Simulation summary

The band of the O-H stretch of hydrogen-bonded OH bonded to two Hf (the 3rd highest in wavenumber of 3 such; one mode per cell) at the reacting site after the step O-H* + TaCl5 → O-TaCl4* + HCl on hydroxylated m-HfO$_2$($\bar{1}$11) (2.3 terminal OH and 2.3 μ-OH per nm²) (1.3 nm² surface cell) was studied in PBEsol (remark: the product may have lower forms), where its mean length of the stretching bonds equals 1.036 Å.
Within LAK with a full core hole on r²SCAN geometries, an O atom (neighbours Ga at 1.90 Å (which has 4 O), Zn at 1.99 Å (4 O), Zn at 2.00 Å (5 O), In at 2.19 Å (5 O)) in amorphous In-Ga-Zn-O (In:Ga:Zn = 1:2:1) (defect-free, quenched sample 5, rearranged to a lower-energy structure, broadened by 1 eV, energy axis aligned to the experimental ZnO peak) (remark: not checked against measurements; a learned potential made the glass) is found to have a peak cross-section of the O K-edge absorption (1st of 2 peaks) of 1.37 Mb and a peak cross-section of the O K-edge absorption (2nd of 2 peaks) of 0.57 Mb.
An O atom (bonded to 3 In and 1 Zn; 3.26 Å from the defect) at an O vacancy holding one H (charge -1; as H on metal; the missing O was bonded to 2 In and 1 Ga; nearest metals In at 1.6 Å, In at 2.1 Å, Ga at 2.4 Å, Zn at 3.6 Å and In at 3.9 Å) in amorphous In-Ga-Zn-O (In:Ga:Zn = 10:1:1) was studied in HSE06 on r²SCAN geometries (remark: such values missed their lab check; a learned potential made the glass; it may ionize in a larger cell; metals trap two of the electrons, and in HSE06 such forms are almost never as stable as charge +1), where its quadrupole coupling C_Q of ¹⁷O equals 2.13 MHz.
Within r2SCAN, a Ga atom (with a share of the trapped electrons; neighbours O at 1.85, 1.90 and 2.00 Å; nearest metal In at 2.61 Å; 2.61 Å from the defect) at interstitial H (charge -1; as a hydroxyl; nearest metals Ga at 2.3 Å, Ga at 2.4 Å, Ga at 2.6 Å, Ga at 2.7 Å and Ga at 2.8 Å) in amorphous In-Ga-Zn-O (In:Ga:Zn = 1:4:1) (remark: such values missed their lab check; a learned potential made the glass; metals trap two of the electrons, and in HSE06 such forms are almost never as stable as charge +1; includes a lasting rearrangement of the glass) is found to have a quadrupole coupling C_Q of ⁷¹Ga of 19.6 MHz and a field-gradient asymmetry η of 0.66.
Within rev-vdW-DF2, AlClI on θ-CuAl$_2$(101), Al/Cu termination (remark: this method missed its lab check) is found to have a formation energy (against Al(s), HCl(g), HI(g) and H2(g)) of -3.04 eV.
Within rev-vdW-DF2 with HSE06 band edges, the Mn$_{In}$ defect in ordered In$_{0.75}$Al$_{0.25}$As [#215] (ordered structure, atoms exchanged with the bulk elements) (remark: not converged with the cell's size; not checked against measurements) is found to have a formation energy with Fermi level in mid gap of 0.96 eV and a most stable charge with Fermi level in mid gap of 0.00 e.
Within optB86b-vdW, a bilayer of HfSSe (Se-Hf-S from the bottom) on GaSe sliding from AbbA BaC to AbbA CbA stacking (sites lettered from the bottom, anions in capitals, strained to a common lattice) (remark: not checked against measurements) is found to have a lattice constant of 3.720 Å, a change in the electrostatic potential step (vacuum above minus below) of -48.9 mV and a switchable 2D polarization (half the magnitude of the change in the vertical dipole per area) of 0.217 pC/m.
Os on Al's site in wurtzite AlN [P63mc] (charge 0, spin 1/2, about Cs symmetry, nucleus: Al with 4 N at 1.89 to 1.92 Å, 3.3 Å from the atom with the most spin, mean of 2 alike) was studied in r²SCAN on HSE06 geometries (remark: the isotropic part lacks core polarization), where its isotropic ²⁷Al hyperfine coupling a equals 6.80 MHz and its axial ²⁷Al hyperfine coupling b (A∥ = a + 2b) equals 0.62 MHz.
an interstitial Rh atom in low-density a-SiO$_2$ (+1 charge state, Fermi level at the middle of the gap, averaged over supercells using the most stable site in each) was studied in r2SCAN (remark: not checked against measurements; the glass is a bond-switching model), where its solution energy (against bulk Rh) equals 3.74 eV and its solution energy (against a free Rh atom) equals -1.67 eV.
Within r2SCAN, the Si$_{As}$-H$_{i}$ complex in c-BAs (charge 0, Cs symmetry, local vibrational mode: the 2nd highest of 9) is found to have a harmonic wavenumber of 1047 cm-1, a harmonic wavenumber (64-site cell, one k-point) of 1068 cm-1, a harmonic wavenumber (D in place of the defect's H) of 854 cm-1, a harmonic wavenumber (³⁰Si in place of ²⁸Si at the defect's Si) of 1045 cm-1 and a harmonic wavenumber (¹⁰B in place of ¹¹B at a B 1.22 Å from the defect's H) of 1059 cm-1.
the silicon nitride wet-etch step in which two HF molecules cleave the Si-N bond of the model cluster Si(OH)F$_2$-NHSiH$_3$ in water (associative reaction path, 1 M etchant as a preformed complex, 3 added explicit waters) was studied in ωB97M-V/SMD//B3LYP-D4 (remark: this method missed its lab check), where its electronic energy of the reactant complex relative to the separated reactants equals -34.8 kJ/mol, its electronic energy of the first transition state relative to the separated reactants (Si-F forms and H transfer) equals -23.0 kJ/mol, its electronic energy of the first intermediate relative to the separated reactants (adduct) equals -59.9 kJ/mol, its electronic energy of the second transition state relative to the separated reactants (H transfer) equals -55.4 kJ/mol, its electronic energy of the second intermediate relative to the separated reactants (adduct) equals -85.0 kJ/mol and its electronic energy of the product complex relative to the separated reactants equals -140.7 kJ/mol.
cleavage of NbBr$_5$* into NbBr$_4$* + Br* on a NbSi$_2$(10$\bar{1}$2) slab terminated by Si and pre-covered by 3.3 N(CH$_3$)$_2$ per nm² (supercell area of 1.53 nm²) was studied in rev-vdW-DF2 (remark: this method missed its lab check on clean surfaces' barriers; the saddle has no imaginary mode on a rigid slab; the search may have missed a lower arrangement of the layer), where its energy of the transition state relative to the gas-phase reactant equals -2.38 eV and its energy of the transition state less that on the clean surface, both relative to the gas equals 0.38 eV.
The Si$_{In}$-V$_{In}$ complex in CuAu-I ordered In$_{0.5}$Ga$_{0.5}$As (alloy with ordered site occupancies, energetically preferred defect structure taken separately for each charge) was studied in DD-r²SCAN (remark: the spin is unsure; not checked against measurements), where its lowest principal value of the elastic dipole (positive if it expands the crystal) (charge 0) equals -18.9 eV, its middle principal value of the elastic dipole (positive if it expands the crystal) (charge 0) equals -14.8 eV and its highest principal value of the elastic dipole (positive if it expands the crystal) (charge 0) equals -10.5 eV.
Within r²SCAN + spin-orbit coupling + a Boltzmann size-effect model, Ni$_3$Sn$_4$ [#12] (Fuchs–Sondheimer p = 0, no grain-boundary scattering, averaged over orientations) (remark: not checked against measurements; its bulk resistivity comes from a calculation that missed its lab check) is found to have a thin-film resistivity at 295 K (5 nm thick) of 32.6 μΩ cm, a thin-film resistivity at 295 K (10 nm thick) of 24.5 μΩ cm, a thin-film resistivity at 295 K (20 nm thick) of 20.1 μΩ cm and a thin-film resistivity at 295 K (50 nm thick) of 17.5 μΩ cm.
The reaction O-H* + Ti(NMe2)4 → O-Ti(NMe2)3* + HNMe2 (first ligand exchange) on hydroxylated cubic bixbyite In$_2$O$_3$(111) with 3.4 bridging OH groups per nm² (1.78 nm² supercell) was studied in RPBE//r²SCAN+rVV10 (remark: not checked against measurements), where its adsorption energy before reaction (negative if bound) equals 1.46 eV and its reaction energy (from the separated reactants to the separated products, at the best site found) equals -0.15 eV.
Within LAK on r²SCAN geometries, an O atom (bonded to 3 In and 1 Zn at 2.00 to 2.37 Å) in amorphous In-Ga-Zn oxide (In:Ga:Zn = 5:1:3) (defect-free, quenched sample 5) (remark: such values missed their lab check; a learned potential made the glass) is found to have a quadrupole coupling C_Q of ¹⁷O of 1.08 MHz.